Simulation summary

Task: estimate the HSE06 on r²SCAN geometries result for a Zn atom (bonded to 4 O; 2.85 Å from the defect) at interstitial H (charge -1; as H on metal; nearest metals Zn at 1.6 Å, Zn at 1.7 Å, Zn at 2.7 Å, Zn at 2.7 Å and Zn at 2.8 Å) in amorphous In-Zn oxide (In:Zn = 1:5) (remark: such values missed their lab check; a learned potential made the glass; usually not the lowest form at this charge).
Answer: ⁶⁷Zn quadrupole coupling C_Q (eQV_zz/h) 16.1 MHz